Task: estimate the HSE06 ΔSCF on r2SCAN geometries result for an O atom (neighbours Ga at 1.88 Å (which has 4 O), Ga at 1.91 Å (4 O), Zn at 2.05 Å (4 O), Zn at 2.23 Å (4 O); 2.73 Å from the defect) at an O vacancy holding two H (charge 0; as two H on metals; the missing O was bonded to 2 Ga and 1 Zn; nearest metals Ga at 1.9 Å, Zn at 2.1 Å, Ga at 2.5 Å, Ga at 3.1 Å and Zn at 3.4 Å) in amorphous InGaZnO4 (remark: not checked against measurements; a learned potential made the glass).
Answer: O 1s core-level shift (CLS) from the mean O binding energy in the pristine film 1.26 eV

Q: What does transition-state theory on HSE06-D3(BJ)//r2SCAN+rVV10 give for the reaction O-H* + MoOCl4 → O-MoOCl3* + HCl on amorphous SiO2 with 4.1 OH per nm² (1.45 nm² cell, gas at 10 Pa) (remark: r2SCAN+rVV10 missed its lab check on sticking probabilities; one patch of a glass that a learned potential made; the slab has a lower form)?
A: The log10 of net reaction events per site per second at 150 °C, disregarding competing reactions is 3.7, the log10 of net reaction events per site per second at 250 °C, disregarding competing reactions is 3.0, the log10 of net reaction events per site per second at 350 °C, disregarding competing reactions is 2.4 and the log10 of net reaction events per site per second at 450 °C, disregarding competing reactions is 2.0.